Calculated properties

Crystal, Space group, System, Theory, Remark, Result, experiment
K2PbSnBr6, P4/mmm, -, PBE+D3, -, hole effective mass m_h* harmonically averaged over directions 0.088 m_0, -
NbZrO4, P4/mmm, -, PBE, -, density of states N(E) averaged over approximately E_F ± 0.2 eV 0.717 states/eV per atom, -
PtTe, -, sheet, rev-vdW-DF2, -, WF 4.7 eV, -
Pt3Pd5Ge8, Pm, "(100) plane strained biaxially by +1%, remaining dimensions unchanged", PBE, -, density of states N(E) averaged over approximately E_F ± 0.4 eV 0.322 states/eV per atom; energy relative to the unstrained structure 2.593 meV/atom; direction-averaged in-plane stress σ_ip (positive for tension) 2.633 GPa, -
full-Heusler TaFe2Al, Fm-3m, -, LDA (VWN), -, computed bandgap 0.2 eV, -
TaS2 (tantalum disulfide), -, sheet, r2SCAN, -, density of states N(E) averaged over approximately E_F ± 0.2 eV 0.732 states/eV per atom, -
MgPbO2, P4/nmm, -, r2SCAN+rVV10, -, average electron effective mass 0.44 m_0, -
Li2Mn2Si2O7, Ama2, -, PBE+U, -, ΔE_f -2.7 eV atom⁻¹, -
InScO3, P6_3/mmc, -, PBE, -, volumetric mass density 5.214 g/cc; mean nearest-neighbor separation 2.106 Å; cell parameter a 3.466 Å; lattice parameter c 12.72 Å; mean bond length between the Sc site and its 5 nearest neighbours 2.055 Å, -
YSbTe4, P-6m2, external pressure of 4.5 GPa, PBE, -, density of states N(E) averaged over approximately E_F ± 0.2 eV 0.610 states/eV per atom, -
cubic Laves phase CaPd2, -, external pressure of 1.5 GPa, PBE, -, density of states N(E) averaged over approximately E_F ± 0.2 eV 0.571 states/eV per atom, -
Cs2NaMnF6, Fm-3m, -, PBEsol, -, cell parameter a 8.669 Å; volumetric mass density 4.667 g/cc; mean nearest-neighbor separation 2.218 Å, "a = 8.762 Å (cubic elpasolite, high-pressure form)"
MoSiC2, P-4m2, +1% biaxial strain in the (001) plane, PBEsol, -, density of states N(E) averaged over approximately E_F ± 0.2 eV 0.670 states/eV per atom; ⟨v_F⟩ 3.890 10⁵ m/s; energy relative to the unstrained structure 1.714 meV/atom; direction-averaged in-plane stress σ_ip (positive for tension) 2.611 GPa, -
B1 indium nitride, -, uniaxial strain ∥ [001]: +0.8%, PBEsol, -, energy relative to the unstrained structure 0.556 meV/atom; uniaxial stress σ (positive in tension) 1.658 GPa, -
rutile zinc fluoride, -, -, PBEsol, -, mean nearest-neighbor separation 2.028 Å; cell parameter a 4.721 Å; lattice parameter c 3.138 Å; mean bond length between the Zn site and its 6 nearest neighbours 2.039 Å, "a = 4.7, c = 3.13 Å (rutile)"
MgAg2In, Fm-3m, -, vdW-DF-C09, without LO-TO splitting, highest phonon wavenumber at q = 0 (without LO–TO splitting) 213 cm⁻¹, -
rhombohedral lithium niobate, R3c, -, revPBE, -, computed bandgap 3.5 eV, optical gap = 3.78 eV
Mg2CdZn3O6, Cm, +0.5% biaxial strain in the (001) plane, PBE, doubtful: the differences between the cells may be largely numerical noise or rounding, hole effective mass m_h* harmonically averaged over directions 0.722 m_0, -
B2 ScAl, -, -, PBE, without LO-TO splitting, highest phonon wavenumber at q = 0 (without LO–TO splitting) 279 cm⁻¹, -
SnGeSi2O8, Pm, under biaxial strain of -2% in the (010) plane, GW (G0W0 from PBE), -, computed minimum direct band gap 4.409 eV, -
In4PAs3, P-43m, -, MS2, -, computed bandgap 0.2 eV, -
Sr2Mn3In4Pb, P-4m2, -, PBE, -, net magnetization 0.4 μB/atom, -
Mg2Hg3SeTe4, Imm2, -, PBEsol, doubtful: the gap is so narrow that the bands may be crossed or inverted, computed bandgap 0.1 eV, -
MoSeTe, P21/m, -0.8% biaxial strain in the (001) plane, PBE+D3(BJ), -, cell parameter a 6.239 Å; lattice constant b 3.258 Å; lattice parameter c 13.30 Å; volumetric mass density 7.530 g/cc; mean nearest-neighbor separation 2.601 Å; d_min(Mo–first shell) 2.495 Å, -